Task: estimate the HSE06 on r2SCAN geometries result for an In atom (bonded to 6 O at 2.09 to 2.19 Å) in amorphous InGaZnO4 (cooled at 270 K/ps) (defect-free, quenched sample 7) (remark: such values missed their lab check, which had only other elements; a learned potential made the glass; the sign means little, as η is near 1).
Answer: nuclear quadrupole interaction constant C_Q(¹¹⁵In) 148 MHz